Relaxed structures from a DFT study of a Ga vacancy near the interface of pseudomorphic Al0.5Ga0.5N on GaN(0001)

They can include metastable forms and reference structures, such as a clean host or a free molecule. Learned potentials proposed many of the starting structures, and made any amorphous part.

A periodic cell (Al40Ga119N160, charge +2, net moment 1 μB), relaxed in r2SCAN:
319
Lattice="12.7344 0 0 0 11.0283 0 0 0 25.6158" pbc="T T T"
N 6.612 1.822 0.424
N 3.21 1.835 0.649
N 0.034 1.835 0.724
N 9.621 1.841 0.714
N 1.613 4.583 0.667
N 4.811 4.563 0.694
N 8.008 4.604 0.7
N 11.171 4.596 0.724
N 0.014 7.344 0.675
N 3.204 7.326 0.717
N 6.382 7.332 0.68
N 9.569 7.342 0.723
N 1.612 10.099 0.71
N 4.796 10.07 0.651
N 11.158 10.102 0.687
N 7.983 10.074 0.758
Ga 4.809 0.888 1.182
Ga 1.628 0.905 1.342
Ga 3.177 3.636 1.349
Ga 6.429 3.652 1.282
Ga 1.596 6.419 1.345
Ga 0.017 9.18 1.341
Ga 3.201 9.182 1.343
Ga 8.077 0.87 1.361
Ga 11.196 0.899 1.367
Ga 0.031 3.667 1.363
Ga 9.608 3.659 1.391
Ga 4.803 6.44 1.369
Ga 11.172 6.435 1.364
Ga 7.971 6.455 1.376
Ga 6.368 9.171 1.353
Ga 9.591 9.175 1.373
N 4.834 0.923 3.177
N 6.396 3.649 3.225
N 1.626 0.911 3.289
N 7.991 0.912 3.285
N 11.173 0.907 3.31
N 0.025 3.67 3.304
N 3.205 3.668 3.281
N 9.577 3.669 3.316
N 1.61 6.423 3.292
N 4.799 6.417 3.297
N 7.975 6.424 3.307
N 11.163 6.427 3.306
N 0.021 9.181 3.293
N 3.209 9.182 3.288
N 6.386 9.174 3.295
N 9.577 9.179 3.313
Ga 0.035 1.829 3.945
Ga 3.23 1.82 3.901
Ga 6.393 1.823 3.915
Ga 1.615 4.589 3.945
Ga 4.803 4.574 3.919
Ga 7.976 4.581 3.935
Ga 0.022 7.347 3.946
Ga 3.201 7.345 3.937
Ga 1.614 10.1 3.933
Ga 4.801 10.117 3.905
Ga 7.979 10.093 3.94
Ga 9.585 1.827 3.954
Ga 11.173 4.593 3.956
Ga 6.384 7.344 3.954
Ga 9.574 7.342 3.955
Ga 11.17 10.098 3.953
N 0.021 1.832 5.892
N 3.212 1.827 5.857
N 6.385 1.831 5.863
N 9.568 1.83 5.894
N 1.612 4.587 5.89
N 4.799 4.583 5.868
N 7.969 4.585 5.88
N 11.16 4.589 5.899
N 0.016 7.345 5.893
N 3.201 7.345 5.884
N 6.38 7.345 5.894
N 9.565 7.343 5.899
N 1.609 10.102 5.883
N 4.792 10.113 5.862
N 7.974 10.104 5.886
N 11.159 10.101 5.898
Ga 1.617 0.912 6.52
Ga 4.794 0.914 6.522
Ga 7.973 0.912 6.529
Ga 11.163 0.912 6.535
Ga 0.019 3.669 6.536
Ga 3.205 3.663 6.517
Ga 6.382 3.665 6.528
Ga 9.564 3.67 6.532
Ga 1.609 6.427 6.531
Ga 4.789 6.421 6.527
Ga 7.971 6.424 6.533
Ga 11.159 6.428 6.54
Ga 0.019 9.184 6.533
Ga 3.203 9.187 6.519
Ga 6.377 9.188 6.524
Ga 9.564 9.184 6.536
N 1.604 0.916 8.476
N 4.786 0.916 8.473
N 7.964 0.916 8.481
N 11.15 0.916 8.484
N 0.008 3.672 8.487
N 3.195 3.669 8.471
N 6.374 3.669 8.48
N 9.556 3.672 8.482
N 1.601 6.428 8.481
N 4.783 6.424 8.48
N 7.965 6.426 8.483
N 11.149 6.429 8.49
N 0.009 9.186 8.482
N 3.195 9.186 8.475
N 6.373 9.186 8.476
N 9.556 9.185 8.487
Ga 0.009 1.832 9.118
Ga 3.195 1.834 9.116
Ga 6.373 1.833 9.123
Ga 9.558 1.835 9.12
Ga 1.604 4.59 9.116
Ga 4.782 4.588 9.12
Ga 7.965 4.59 9.122
Ga 11.148 4.59 9.124
Ga 0.009 7.349 9.12
Ga 3.191 7.348 9.117
Ga 6.374 7.348 9.117
Ga 9.554 7.347 9.124
Ga 1.601 10.105 9.115
Ga 4.784 10.107 9.116
Ga 7.963 10.105 9.121
Ga 11.151 10.105 9.119
N 3.187 1.838 11.072
N 6.364 1.836 11.081
N 9.55 1.838 11.076
N 12.731 1.834 11.075
N 1.596 4.593 11.072
N 4.774 4.59 11.079
N 7.958 4.593 11.078
N 11.137 4.59 11.081
N 3.183 7.348 11.076
N 6.369 7.35 11.074
N 9.545 7.348 11.082
N 0.001 7.351 11.073
N 1.589 10.106 11.073
N 4.777 10.111 11.07
N 7.955 10.108 11.079
N 11.143 10.108 11.072
Ga 1.591 0.917 11.7
Ga 4.774 0.917 11.717
Ga 7.957 0.919 11.709
Ga 11.139 0.916 11.713
Ga 0 3.674 11.701
Ga 3.182 3.674 11.716
Ga 6.367 3.675 11.712
Ga 9.545 3.674 11.721
Ga 1.588 6.431 11.711
Ga 4.776 6.43 11.706
Ga 7.955 6.428 11.721
Ga 11.142 6.432 11.704
Ga 3.184 9.19 11.7
Ga 6.364 9.187 11.713
Ga 9.55 9.19 11.704
Ga 12.731 9.188 11.713
N 1.613 0.938 13.656
N 4.739 0.903 13.69
N 7.978 0.94 13.669
N 11.101 0.902 13.683
N 0.021 3.694 13.658
N 3.147 3.661 13.69
N 6.39 3.695 13.673
N 9.506 3.66 13.695
N 1.55 6.417 13.68
N 4.799 6.448 13.668
N 7.919 6.412 13.696
N 11.164 6.453 13.661
N 3.206 9.21 13.655
N 6.328 9.172 13.681
N 9.573 9.21 13.66
N 12.692 9.174 13.682
Al 3.171 1.837 14.254
Ga 6.359 1.843 14.285
Al 9.542 1.838 14.261
Ga 12.723 1.839 14.268
Al 1.579 4.598 14.254
Ga 4.771 4.595 14.284
Al 7.947 4.594 14.28
Ga 11.134 4.599 14.269
Ga 3.172 7.355 14.264
Al 6.359 7.356 14.261
Ga 9.544 7.357 14.272
Al 12.724 7.355 14.258
Ga 1.582 10.11 14.266
Al 4.767 10.107 14.256
Ga 7.95 10.109 14.27
Al 11.132 10.111 14.262
N 3.128 1.818 16.154
N 9.503 1.82 16.163
N 0.008 1.857 16.234
N 1.538 4.581 16.153
N 7.903 4.574 16.2
N 11.154 4.618 16.236
N 6.322 7.342 16.163
N 12.684 7.338 16.159
N 3.194 7.372 16.228
N 9.566 7.379 16.239
N 1.603 10.128 16.23
N 4.728 10.087 16.157
N 7.973 10.13 16.236
N 11.091 10.095 16.165
N 6.38 1.865 16.268
N 4.796 4.611 16.269
Al 1.571 0.92 16.787
Ga 4.737 0.907 16.781
Al 7.955 0.918 16.79
Ga 11.117 0.917 16.805
Ga 3.144 3.668 16.776
Al 6.354 3.679 16.839
Ga 9.54 3.666 16.795
Al 12.719 3.68 16.787
Ga 1.565 6.434 16.789
Ga 7.939 6.447 16.791
Al 11.131 6.442 16.793
Al 4.762 6.454 16.78
Al 3.166 9.195 16.786
Ga 6.348 9.196 16.802
Al 9.537 9.201 16.802
Ga 12.709 9.19 16.796
N 1.594 0.941 18.684
N 4.7 0.887 18.745
N 7.981 0.934 18.693
N 0.008 3.698 18.686
N 3.107 3.656 18.744
N 4.787 6.484 18.682
N 11.154 6.462 18.696
N 3.189 9.215 18.684
N 9.558 9.226 18.71
N 11.078 0.908 18.777
N 6.377 3.697 18.833
N 9.514 3.652 18.77
N 1.535 6.42 18.757
N 7.915 6.437 18.763
N 6.323 9.185 18.774
N 12.675 9.179 18.763
Ga 6.338 1.742 19.283
Al 3.143 1.83 19.318
Ga 12.714 1.844 19.323
Al 1.548 4.6 19.314
Al 8.001 4.636 19.285
Ga 11.142 4.61 19.321
Ga 4.676 4.651 19.252
Ga 3.153 7.374 19.319
Al 6.346 7.367 19.325
Ga 9.548 7.379 19.332
Al 12.709 7.361 19.323
Ga 1.572 10.119 19.323
Al 4.739 10.097 19.328
Al 11.117 10.115 19.335
Al 9.518 1.833 19.353
Ga 7.948 10.125 19.362
N 3.108 1.825 21.201
Al 6.325 3.673 21.213
N 1.525 4.58 21.21
N 7.923 4.591 21.216
N 6.315 7.334 21.227
N 12.676 7.34 21.22
N 4.715 10.079 21.21
N 11.076 10.098 21.233
N 6.34 1.845 21.28
N 9.45 1.82 21.274
N 12.725 1.86 21.289
N 4.755 4.629 21.266
N 11.149 4.627 21.292
N 3.192 7.366 21.286
N 9.552 7.394 21.309
N 1.597 10.13 21.288
N 7.951 10.188 21.361
Ga 3.13 3.656 21.819
Ga 9.54 3.676 21.849
Al 12.713 3.679 21.845
Ga 1.557 6.431 21.846
Al 4.756 6.445 21.834
Ga 7.929 6.446 21.849
Al 1.563 0.923 21.855
Ga 4.704 0.902 21.928
Ga 11.103 0.917 21.864
Al 7.869 0.988 21.945
Al 11.126 6.454 21.855
Al 3.163 9.195 21.852
Ga 6.322 9.2 21.865
Al 9.52 9.226 21.878
Ga 12.703 9.194 21.858
N 1.565 0.944 23.749
N 0.016 3.687 23.744
N 4.808 6.429 23.742
N 3.183 9.165 23.746
N 4.573 0.795 23.784
N 11.063 0.902 23.826
N 3.102 3.642 23.786
N 9.557 3.663 23.814
N 1.532 6.396 23.813
N 7.911 6.385 23.818
N 11.16 6.474 23.757
N 6.313 9.144 23.824
N 12.673 9.176 23.819
N 9.535 9.259 23.778
N 7.855 1.085 23.99
Al 3.173 1.786 24.362
Ga 12.717 1.831 24.392
Al 1.533 4.585 24.39
Ga 11.197 4.627 24.396
Al 6.356 7.339 24.41
Ga 3.133 7.37 24.39
Ga 9.565 7.404 24.398
Al 12.723 7.365 24.396
Ga 1.585 10.118 24.372
Al 4.736 10.107 24.361
Al 11.125 10.117 24.409
Al 9.585 1.876 24.459
Ga 4.462 4.729 24.472
Al 8.237 4.706 24.513
Ga 7.887 10.113 24.451
N 6.963 2.052 24.668

A periodic cell (Al40Ga119N160, charge +1), relaxed in r2SCAN:
319
Lattice="12.7344 0 0 0 11.0283 0 0 0 25.6158" pbc="T T T"
N 6.356 1.74 0.474
N 0.003 1.844 0.718
N 3.171 1.839 0.674
N 9.558 1.843 0.677
N 1.598 4.587 0.669
N 4.791 4.578 0.668
N 7.959 4.583 0.652
N 11.145 4.59 0.716
N 0 7.345 0.672
N 3.181 7.334 0.712
N 6.369 7.342 0.671
N 9.562 7.34 0.714
N 1.596 10.107 0.718
N 4.774 10.075 0.676
N 7.96 10.082 0.72
N 11.141 10.107 0.673
Ga 1.572 0.914 1.342
Ga 11.166 0.908 1.331
Ga 0.012 3.679 1.34
Ga 3.181 3.675 1.315
Ga 9.563 3.671 1.336
Ga 1.581 6.419 1.328
Ga 4.772 6.441 1.32
Ga 11.159 6.428 1.343
Ga 7.967 6.457 1.327
Ga 3.166 9.159 1.34
Ga 6.362 9.169 1.339
Ga 9.579 9.168 1.34
Ga 12.731 9.18 1.325
Ga 4.597 0.802 1.364
Ga 8.135 0.812 1.379
Ga 6.373 3.89 1.408
N 1.596 0.914 3.295
N 4.779 0.912 3.268
N 7.957 0.916 3.278
N 11.14 0.913 3.288
N 0.004 3.672 3.294
N 3.187 3.672 3.276
N 6.374 3.663 3.289
N 9.55 3.672 3.287
N 1.59 6.426 3.286
N 4.78 6.419 3.28
N 7.958 6.42 3.282
N 11.146 6.429 3.295
N -0.001 9.185 3.286
N 3.186 9.183 3.293
N 6.366 9.178 3.292
N 9.553 9.185 3.293
Ga 0.001 1.835 3.932
Ga 3.174 1.843 3.936
Ga 6.366 1.823 3.928
Ga 9.565 1.842 3.941
Ga 1.592 4.593 3.931
Ga 4.757 4.594 3.942
Ga 7.982 4.596 3.95
Ga 11.151 4.594 3.932
Ga 0.003 7.35 3.933
Ga 3.182 7.341 3.927
Ga 6.367 7.338 3.933
Ga 9.556 7.345 3.932
Ga 1.589 10.101 3.93
Ga 4.776 10.086 3.94
Ga 7.958 10.085 3.938
Ga 11.148 10.103 3.935
N 0 1.834 5.883
N 3.187 1.834 5.88
N 6.367 1.833 5.868
N 9.549 1.834 5.883
N 1.595 4.59 5.882
N 4.778 4.589 5.882
N 7.958 4.59 5.887
N 11.142 4.59 5.884
N 0.001 7.348 5.885
N 3.186 7.346 5.88
N 6.367 7.346 5.882
N 9.549 7.347 5.883
N 1.592 10.104 5.882
N 4.776 10.107 5.883
N 7.959 10.107 5.882
N 11.143 10.105 5.885
Ga 1.591 0.913 6.525
Ga 4.774 0.915 6.527
Ga 7.959 0.914 6.528
Ga 11.145 0.913 6.527
Ga 0.001 3.672 6.527
Ga 3.182 3.672 6.529
Ga 6.367 3.67 6.529
Ga 9.555 3.672 6.531
Ga 1.592 6.429 6.525
Ga 4.775 6.43 6.529
Ga 7.959 6.432 6.53
Ga 11.143 6.429 6.527
Ga 0.001 9.185 6.526
Ga 3.181 9.184 6.525
Ga 6.367 9.184 6.527
Ga 9.553 9.185 6.527
N 1.591 0.917 8.477
N 4.776 0.917 8.474
N 7.956 0.917 8.477
N 11.141 0.917 8.476
N -0.001 3.674 8.479
N 3.184 3.673 8.476
N 6.366 3.672 8.477
N 9.55 3.673 8.477
N 1.592 6.431 8.475
N 4.775 6.429 8.479
N 7.958 6.43 8.477
N 11.141 6.431 8.479
N -0.001 9.188 8.476
N 3.183 9.187 8.477
N 6.366 9.187 8.475
N 9.549 9.188 8.478
Ga 3.183 1.836 9.118
Ga 6.365 1.835 9.123
Ga 9.551 1.836 9.119
Ga 12.732 1.835 9.119
Ga 1.592 4.594 9.117
Ga 4.773 4.592 9.121
Ga 7.959 4.593 9.119
Ga 11.141 4.593 9.121
Ga 3.181 7.349 9.12
Ga 9.549 7.349 9.121
Ga 0 7.351 9.117
Ga 6.367 7.35 9.119
Ga 1.59 10.106 9.119
Ga 4.775 10.107 9.117
Ga 7.957 10.106 9.12
Ga 11.143 10.108 9.118
N 3.184 1.839 11.068
N 6.363 1.836 11.074
N 9.55 1.839 11.068
N 12.73 1.836 11.073
N 1.592 4.596 11.068
N 4.771 4.593 11.074
N 7.959 4.596 11.069
N 11.138 4.593 11.074
N 0 7.353 11.068
N 3.18 7.35 11.073
N 6.367 7.353 11.069
N 9.546 7.351 11.074
N 1.588 10.108 11.073
N 4.776 10.111 11.067
N 7.954 10.108 11.073
N 11.142 10.11 11.068
Ga 1.591 0.92 11.706
Ga 4.771 0.918 11.717
Ga 7.958 0.92 11.707
Ga 11.138 0.918 11.717
Ga -0.001 3.677 11.706
Ga 3.179 3.675 11.717
Ga 6.366 3.677 11.708
Ga 9.546 3.675 11.718
Ga 1.588 6.432 11.716
Ga 4.775 6.434 11.707
Ga 7.955 6.432 11.718
Ga 11.142 6.434 11.706
Ga 3.183 9.191 11.705
Ga 6.363 9.19 11.717
Ga 9.55 9.191 11.707
Ga 12.73 9.189 11.716
N 1.621 0.94 13.656
N 4.742 0.903 13.68
N 7.987 0.94 13.658
N 11.108 0.904 13.681
N 0.028 3.696 13.657
N 3.15 3.66 13.681
N 6.396 3.697 13.658
N 9.516 3.66 13.682
N 1.558 6.418 13.68
N 7.925 6.417 13.681
N 4.804 6.454 13.658
N 11.171 6.454 13.657
N 3.213 9.211 13.656
N 6.333 9.175 13.68
N 9.579 9.211 13.657
N 12.7 9.175 13.68
Al 3.181 1.84 14.264
Ga 6.366 1.841 14.278
Al 9.547 1.841 14.267
Ga 12.733 1.841 14.277
Al 1.589 4.598 14.263
Ga 4.774 4.598 14.278
Al 7.956 4.598 14.266
Ga 11.14 4.598 14.277
Ga 3.182 7.356 14.276
Al 6.365 7.355 14.265
Ga 9.549 7.356 14.277
Al 12.732 7.355 14.264
Ga 1.59 10.113 14.276
Al 4.773 10.113 14.265
Ga 7.957 10.113 14.278
Al 11.14 10.112 14.264
N 3.148 1.822 16.159
N 9.513 1.824 16.163
N 0.026 1.859 16.235
N 6.393 1.861 16.236
N 1.555 4.58 16.158
N 4.802 4.616 16.237
N 7.921 4.58 16.163
N 11.167 4.616 16.236
N 6.332 7.338 16.16
N 12.698 7.338 16.159
N 3.21 7.375 16.233
N 9.576 7.374 16.236
N 1.618 10.131 16.234
N 4.74 10.096 16.159
N 7.985 10.133 16.236
N 11.106 10.095 16.159
Al 1.593 0.926 16.8
Ga 4.766 0.92 16.808
Al 7.957 0.928 16.805
Ga 11.13 0.919 16.805
Al 0 3.683 16.798
Ga 3.171 3.674 16.801
Al 6.368 3.682 16.803
Ga 9.538 3.676 16.807
Ga 1.58 6.433 16.801
Al 4.776 6.442 16.796
Ga 7.947 6.433 16.804
Al 11.143 6.441 16.799
Al 3.185 9.2 16.8
Ga 6.356 9.193 16.805
Al 9.551 9.199 16.8
Ga 12.723 9.191 16.803
N 1.625 0.946 18.695
N 7.983 0.95 18.701
N 0.03 3.702 18.693
N 6.397 3.702 18.704
N 4.806 6.462 18.691
N 11.174 6.459 18.694
N 3.217 9.22 18.694
N 9.58 9.219 18.695
N 4.744 0.91 18.769
N 11.104 0.908 18.765
N 3.146 3.662 18.763
N 9.51 3.665 18.772
N 1.556 6.42 18.762
N 7.923 6.419 18.769
N 6.331 9.18 18.764
N 12.698 9.179 18.764
Ga 0.004 1.847 19.331
Al 3.179 1.839 19.339
Al 9.538 1.84 19.337
Al 1.583 4.598 19.328
Ga 4.772 4.609 19.314
Al 7.948 4.6 19.332
Ga 11.146 4.605 19.329
Ga 3.186 7.366 19.327
Al 6.358 7.361 19.327
Ga 9.556 7.366 19.328
Al 12.727 7.357 19.328
Ga 1.597 10.121 19.332
Al 4.769 10.118 19.34
Ga 7.96 10.124 19.339
Al 11.134 10.114 19.332
Ga 6.368 1.848 19.352
N 3.151 1.823 21.228
N 9.506 1.827 21.228
N 1.552 4.58 21.222
N 7.91 4.585 21.248
N 6.329 7.341 21.22
N 12.696 7.338 21.222
N 4.741 10.102 21.23
N 11.104 10.098 21.226
N 0.028 1.862 21.293
N 6.39 1.887 21.338
N 4.791 4.63 21.288
N 11.167 4.618 21.296
N 3.21 7.379 21.289
N 9.58 7.38 21.293
N 1.621 10.134 21.297
N 7.981 10.141 21.298
Al 6.343 3.704 21.824
Ga 7.947 6.453 21.849
Al 1.597 0.929 21.86
Ga 4.775 0.927 21.928
Al 7.948 0.938 21.915
Ga 11.127 0.923 21.86
Al 0.003 3.683 21.856
Ga 3.165 3.668 21.856
Ga 9.541 3.669 21.852
Ga 1.581 6.434 21.851
Al 11.146 6.442 21.855
Al 4.774 6.455 21.854
Al 3.188 9.202 21.861
Ga 6.354 9.199 21.858
Al 9.549 9.207 21.862
Ga 12.723 9.193 21.857
N 4.818 6.458 23.749
N 4.629 0.824 23.833
N 1.614 0.947 23.759
N 8.097 0.882 23.762
N 11.124 0.91 23.825
N 0.043 3.702 23.756
N 3.188 3.663 23.818
N 9.491 3.663 23.821
N 1.555 6.407 23.814
N 7.931 6.432 23.816
N 11.183 6.45 23.754
N 3.21 9.183 23.759
N 6.334 9.163 23.823
N 9.595 9.2 23.759
N 12.7 9.171 23.821
Ga 4.929 4.546 24.274
Ga 0.007 1.845 24.371
Al 3.184 1.835 24.373
Al 9.545 1.829 24.378
Al 1.613 4.594 24.38
Al 7.966 4.636 24.367
Ga 11.154 4.602 24.374
Ga 3.186 7.333 24.366
Al 0.002 7.351 24.383
Al 6.361 7.357 24.378
Ga 9.573 7.364 24.37
Ga 1.602 10.114 24.369
Al 4.766 10.092 24.374
Ga 7.957 10.123 24.359
Al 11.14 10.114 24.38
N 6.341 1.887 24.906

A periodic cell (Al40Ga119N160, charge -1, net moment 2 μB), relaxed in r2SCAN:
319
Lattice="12.7344 0 0 0 11.0283 0 0 0 25.6158" pbc="T T T"
N 3.161 1.841 0.689
N 9.558 1.849 0.695
N 12.73 1.845 0.737
N 1.586 4.594 0.689
N 4.766 4.601 0.733
N 7.972 4.61 0.693
N 11.146 4.602 0.735
N 3.175 7.346 0.738
N 6.364 7.347 0.688
N 9.559 7.359 0.736
N 12.731 7.354 0.687
N 1.588 10.112 0.731
N 4.763 10.084 0.69
N 7.957 10.098 0.735
N 11.138 10.115 0.687
N 6.367 1.836 0.939
Ga 1.59 0.923 1.347
Ga 4.737 0.895 1.287
Ga 7.99 0.906 1.33
Ga 11.141 0.92 1.342
Ga 3.178 3.671 1.332
Ga 6.373 3.713 1.313
Ga 9.546 3.685 1.344
Ga 1.582 6.427 1.338
Ga 4.774 6.435 1.343
Ga 7.956 6.439 1.336
Ga 3.179 9.185 1.346
Ga 6.351 9.182 1.337
Ga 12.728 9.191 1.334
Ga 0.005 3.682 1.352
Ga 11.149 6.44 1.352
Ga 9.558 9.193 1.351
N 1.587 0.919 3.309
N 4.763 0.913 3.286
N 7.967 0.916 3.304
N 11.14 0.919 3.304
N -0.001 3.678 3.312
N 3.178 3.676 3.301
N 6.369 3.686 3.299
N 9.55 3.678 3.306
N 1.585 6.431 3.304
N 4.774 6.436 3.307
N 7.957 6.437 3.303
N 11.143 6.435 3.311
N 3.178 9.189 3.309
N 6.363 9.188 3.302
N 9.552 9.192 3.309
N 12.728 9.19 3.3
Ga 3.183 1.837 3.925
Ga 6.36 1.838 3.903
Ga 9.551 1.841 3.935
Ga 12.732 1.839 3.933
Ga 1.591 4.595 3.935
Ga 4.772 4.595 3.923
Ga 7.957 4.598 3.93
Ga 11.141 4.597 3.935
Ga -0.001 7.354 3.936
Ga 3.18 7.351 3.929
Ga 6.364 7.352 3.933
Ga 9.549 7.353 3.932
Ga 1.587 10.109 3.929
Ga 4.771 10.11 3.926
Ga 7.955 10.107 3.929
Ga 11.142 10.111 3.936
N 3.181 1.838 5.89
N 6.364 1.838 5.877
N 9.549 1.839 5.895
N 12.731 1.839 5.895
N 1.59 4.595 5.896
N 4.773 4.595 5.889
N 7.957 4.596 5.893
N 11.141 4.596 5.896
N 3.181 7.351 5.893
N 6.365 7.352 5.894
N 9.549 7.353 5.894
N 12.732 7.353 5.896
N 1.588 10.109 5.893
N 4.773 10.109 5.89
N 7.956 10.109 5.891
N 11.141 10.11 5.896
Ga 1.59 0.919 6.521
Ga 4.775 0.92 6.515
Ga 7.953 0.92 6.517
Ga 11.14 0.92 6.524
Ga 3.183 3.675 6.52
Ga 6.364 3.673 6.516
Ga 9.548 3.677 6.523
Ga 12.732 3.676 6.525
Ga 1.59 6.434 6.524
Ga 4.772 6.432 6.521
Ga 7.957 6.434 6.523
Ga 11.14 6.434 6.525
Ga 3.181 9.19 6.521
Ga 6.364 9.191 6.52
Ga 9.547 9.191 6.524
Ga 12.733 9.191 6.525
N 1.589 0.919 8.483
N 4.774 0.919 8.476
N 7.955 0.919 8.48
N 11.14 0.919 8.482
N 3.182 3.676 8.479
N 6.365 3.675 8.479
N 9.549 3.676 8.481
N 12.732 3.676 8.485
N 1.589 6.433 8.482
N 4.773 6.432 8.482
N 7.957 6.433 8.481
N 11.14 6.433 8.485
N 3.181 9.19 8.482
N 6.365 9.19 8.479
N 9.548 9.19 8.484
N 12.732 9.19 8.483
Ga 3.183 1.838 9.111
Ga 6.363 1.837 9.113
Ga 9.548 1.838 9.112
Ga 12.731 1.837 9.116
Ga 1.591 4.595 9.113
Ga 4.773 4.593 9.113
Ga 7.957 4.595 9.112
Ga 11.139 4.594 9.117
Ga -0.001 7.353 9.115
Ga 3.181 7.351 9.115
Ga 6.366 7.353 9.112
Ga 9.547 7.352 9.117
Ga 1.589 10.108 9.116
Ga 4.774 10.11 9.111
Ga 7.955 10.109 9.114
Ga 11.141 10.11 9.114
N 3.184 1.839 11.067
N 6.363 1.836 11.072
N 9.551 1.839 11.068
N 12.73 1.836 11.075
N 1.592 4.596 11.069
N 4.771 4.593 11.072
N 7.959 4.596 11.068
N 11.138 4.593 11.075
N 0 7.353 11.07
N 3.179 7.35 11.074
N 6.367 7.353 11.068
N 9.546 7.351 11.075
N 1.587 10.107 11.074
N 4.775 10.11 11.067
N 7.954 10.107 11.073
N 11.143 10.11 11.07
Ga 1.592 0.919 11.703
Ga 4.771 0.917 11.713
Ga 7.958 0.919 11.703
Ga 11.138 0.918 11.714
Ga 0 3.676 11.704
Ga 3.18 3.674 11.713
Ga 6.366 3.676 11.702
Ga 9.546 3.674 11.714
Ga 1.588 6.431 11.714
Ga 4.775 6.433 11.702
Ga 7.955 6.431 11.713
Ga 11.142 6.434 11.704
Ga 3.183 9.191 11.703
Ga 6.363 9.189 11.713
Ga 9.55 9.191 11.704
Ga 12.731 9.189 11.715
N 1.622 0.937 13.654
N 4.743 0.9 13.676
N 7.989 0.937 13.653
N 11.11 0.9 13.679
N 0.031 3.694 13.655
N 3.151 3.657 13.677
N 6.397 3.694 13.653
N 9.518 3.657 13.678
N 1.559 6.415 13.679
N 7.926 6.415 13.677
N 4.805 6.451 13.653
N 11.173 6.452 13.655
N 3.214 9.208 13.654
N 6.334 9.172 13.677
N 9.581 9.208 13.655
N 12.702 9.172 13.679
Ga 0.001 1.838 14.277
Al 3.183 1.837 14.264
Ga 6.367 1.838 14.276
Al 9.549 1.837 14.264
Al 1.591 4.595 14.264
Ga 4.776 4.595 14.276
Al 7.957 4.595 14.263
Ga 11.143 4.596 14.276
Al -0.001 7.352 14.265
Ga 3.184 7.353 14.277
Al 6.366 7.352 14.263
Ga 9.55 7.353 14.277
Ga 1.592 10.11 14.278
Al 4.774 10.109 14.264
Ga 7.958 10.11 14.277
Al 11.142 10.109 14.265
N 3.15 1.818 16.154
N 9.516 1.818 16.155
N 0.029 1.855 16.231
N 6.396 1.854 16.228
N 1.558 4.576 16.155
N 4.804 4.611 16.229
N 7.924 4.575 16.154
N 11.172 4.613 16.23
N 6.333 7.332 16.154
N 12.701 7.333 16.157
N 3.213 7.369 16.231
N 9.58 7.369 16.231
N 1.621 10.126 16.232
N 4.741 10.089 16.154
N 7.987 10.126 16.232
N 11.109 10.089 16.156
Al 1.597 0.922 16.804
Ga 4.766 0.913 16.81
Al 7.96 0.922 16.805
Ga 11.134 0.914 16.808
Al 0.005 3.679 16.803
Ga 3.175 3.67 16.809
Al 6.37 3.677 16.803
Ga 9.542 3.672 16.805
Ga 1.584 6.428 16.81
Al 4.779 6.434 16.804
Ga 7.949 6.428 16.808
Al 11.146 6.436 16.804
Al 3.188 9.192 16.805
Ga 6.356 9.183 16.809
Al 9.554 9.193 16.803
Ga 12.726 9.186 16.811
N 1.627 0.938 18.692
N 7.991 0.94 18.692
N 0.035 3.696 18.692
N 6.402 3.694 18.689
N 4.81 6.452 18.691
N 11.177 6.454 18.693
N 3.218 9.21 18.692
N 9.586 9.21 18.692
N 4.742 0.899 18.758
N 11.111 0.9 18.761
N 3.15 3.656 18.758
N 9.52 3.658 18.756
N 1.559 6.414 18.763
N 7.926 6.414 18.76
N 6.333 9.168 18.759
N 12.702 9.172 18.765
Ga 0.01 1.842 19.342
Al 3.183 1.833 19.347
Al 9.545 1.837 19.332
Al 1.59 4.59 19.34
Ga 4.784 4.595 19.347
Al 7.952 4.589 19.338
Ga 11.15 4.599 19.341
Al 6.36 7.346 19.343
Al 12.73 7.35 19.34
Ga 3.194 7.356 19.344
Ga 9.556 7.356 19.343
Ga 1.603 10.115 19.345
Al 4.77 10.108 19.347
Ga 7.962 10.112 19.336
Al 11.136 10.107 19.34
Ga 6.367 1.843 19.356
N 3.147 1.819 21.223
N 9.517 1.824 21.215
N 1.555 4.575 21.226
N 7.932 4.572 21.216
N 6.332 7.322 21.23
N 12.699 7.335 21.228
N 4.741 10.081 21.223
N 11.104 10.093 21.229
N 0.03 1.858 21.296
N 6.395 1.855 21.303
N 4.803 4.607 21.29
N 11.176 4.617 21.297
N 3.215 7.365 21.297
N 9.582 7.373 21.298
N 1.624 10.128 21.301
N 7.985 10.123 21.287
Al 7.949 0.929 21.849
Al 1.605 0.927 21.878
Ga 11.129 0.922 21.87
Al 0.006 3.681 21.871
Ga 3.18 3.663 21.875
Al 6.378 3.67 21.922
Ga 9.537 3.675 21.869
Ga 1.585 6.426 21.871
Al 4.781 6.422 21.882
Ga 7.948 6.417 21.881
Al 11.147 6.44 21.87
Al 3.195 9.192 21.88
Ga 6.348 9.181 21.871
Al 9.548 9.198 21.871
Ga 12.726 9.19 21.873
Ga 4.776 0.916 21.954
N 8.19 0.833 23.707
N 6.429 3.86 23.737
N 4.588 0.796 23.816
N 1.594 0.946 23.769
N 11.112 0.911 23.829
N 0.034 3.703 23.765
N 3.141 3.655 23.83
N 9.531 3.674 23.829
N 1.545 6.405 23.829
N 7.949 6.442 23.835
N 4.795 6.457 23.772
N 11.183 6.463 23.764
N 3.194 9.171 23.77
N 6.323 9.154 23.828
N 9.588 9.216 23.766
N 12.693 9.175 23.83
Ga 0.005 1.849 24.395
Al 3.196 1.821 24.392
Al 9.57 1.875 24.419
Al 1.594 4.588 24.4
Ga 4.81 4.557 24.382
Al 7.949 4.6 24.399
Ga 11.153 4.61 24.392
Ga 3.181 7.338 24.393
Al 6.358 7.335 24.396
Al -0.001 7.356 24.4
Ga 9.561 7.365 24.394
Ga 1.603 10.119 24.384
Al 4.752 10.11 24.392
Ga 7.932 10.09 24.402
Al 11.134 10.119 24.399
